First-principles data

Q: What does HSE06 on r2SCAN geometries give for an O atom (neighbours Ga at 1.91 Å (which has 3 O), Zn at 1.95 Å (3 O), Zn at 2.06 Å (4 O), Zn at 2.14 Å (4 O); 2.7 Å from the defect) at an O vacancy (charge +1; the missing O was bonded to 2 Ga and 3 Zn; nearest metals Ga at 1.6 Å, Zn at 2.3 Å, Zn at 2.4 Å, Ga at 2.4 Å and Zn at 2.4 Å) in amorphous InGaZnO4 of low density (5.53 g/cm³) (remark: not checked against measurements; a learned potential made the glass; this form is never the stable one in HSE06)?
A: The Fermi contact coupling A_iso of ¹⁷O is -92.0 MHz, the smallest-magnitude principal value of the ¹⁷O hyperfine tensor is -78.0 MHz, the intermediate-magnitude principal component of the oxygen-17 hyperfine interaction is -78.0 MHz and the ¹⁷O hyperfine coupling Azz (largest-magnitude principal value) is -119 MHz.